Computed values

With HSE06, we obtain for the (100) face of CaCo2BP (I4mm) (5.4 Å thick film) a calculated band gap of 0.00 eV.
With HSE06, we obtain for the (110) face of Ti4IrCu (P4/mmm) (6.4 Å thick film) a calculated band gap of 0.00 eV.